According to DFT (r2SCAN), Y4As2PSe (P2/m) has a rigidity modulus of 58.9 GPa, an elastic modulus of 144 GPa, a Poisson ratio of 0.22, a mass density of 5.32 g/cm³, a bulk modulus B of 85.0 GPa and a universal anisotropic index of 0.52. At the DFT (r2SCAN) level, zirconium digermanide (Cmcm) shows a rigidity modulus of 78.7 GPa, an elastic modulus of 193 GPa, a Poisson ratio of 0.23, a mass density of 7.17 g/cm³, a bulk modulus B of 116 GPa and a universal anisotropic index of 0.20. According to DFT (r2SCAN), TiCo2Sn2 (Pmmn) has a rigidity modulus of 67.5 GPa, an elastic modulus of 174 GPa, a Poisson ratio of 0.29, a mass density of 8.15 g/cm³, a bulk modulus B of 136 GPa and a universal anisotropic index of 0.13. According to DFT (r2SCAN), Y3ReO7 (C2221) has a rigidity modulus of 80.5 GPa, an elastic modulus of 206 GPa, a Poisson ratio of 0.28, a mass density of 6.48 g/cm³, a bulk modulus B of 148 GPa and a universal anisotropic index of 0.24. According to r2SCAN+rVV10, C16H22Ce2O14P4 (P-1) has a rigidity modulus of 14.1 GPa, an elastic modulus of 37.1 GPa, a Poisson ratio of 0.31, a mass density of 2.43 g/cm³, a bulk modulus B of 30.4 GPa and a universal anisotropic index of 1.3. At the r2SCAN+rVV10 level, BaBAsS4 (Pnma) shows a rigidity modulus of 14.0 GPa, an elastic modulus of 36.7 GPa, a Poisson ratio of 0.31, a mass density of 3.39 g/cm³, a bulk modulus B of 29.0 GPa and a universal anisotropic index of 3.9. At the DFT (r2SCAN) level, Ba4TiN4 (P-1) shows a rigidity modulus of 17.7 GPa, an elastic modulus of 48.1 GPa, a Poisson ratio of 0.36, a mass density of 5.68 g/cm³, a bulk modulus B of 52.4 GPa and a universal anisotropic index of 3.5. According to DFT (r2SCAN), Y11Nb3O24 (P1) has a rigidity modulus of 74.7 GPa, an elastic modulus of 193 GPa, a Poisson ratio of 0.29, a mass density of 5.36 g/cm³, a bulk modulus B of 154 GPa and a universal anisotropic index of 0.24. According to r2SCAN+rVV10, C14H16N2S4 (C2/c) has a rigidity modulus of 5.6 GPa, an elastic modulus of 14.5 GPa, a Poisson ratio of 0.30, a mass density of 1.54 g/cm³, a bulk modulus B of 11.9 GPa and a universal anisotropic index of 2.2. According to r2SCAN+rVV10, CuMnIn2Se4 (I-42m) has a rigidity modulus of 7.9 GPa, an elastic modulus of 22.4 GPa, a Poisson ratio of 0.42, a mass density of 5.27 g/cm³, a bulk modulus B of 48.4 GPa and a universal anisotropic index of 0.88. At the DFT (r2SCAN) level, YZrAu4 (P4/mmm) shows a rigidity modulus of 48.1 GPa, an elastic modulus of 129 GPa, a Poisson ratio of 0.34, a mass density of 13.6 g/cm³, a bulk modulus B of 133 GPa and a universal anisotropic index of 1.3. At the DFT (r2SCAN) level, BaAgGa (P213) shows a rigidity modulus of 13.5 GPa, an elastic modulus of 36.5 GPa, a Poisson ratio of 0.36, a mass density of 6.02 g/cm³, a bulk modulus B of 42.3 GPa and a universal anisotropic index of 0.58.